Calculated properties

[r2SCAN + T-matrix and Boltzmann transport] GaInO4Zn [R3m], Co dopant on a Ga site, ordered supercell, q = 0, 2 unpaired spins, defect density 1e20 cm⁻³ (remark: this method missed its lab check; leaves out scattering by the defect's spin or reorientation; the real, disordered material conducts heat much less well): mean defect scattering rate of 1 THz phonons = 0.028 ns⁻¹, mean defect scattering rate of 1.5 THz phonons = 0.16 ns⁻¹, mean defect scattering rate of 2 THz phonons = 0.43 ns⁻¹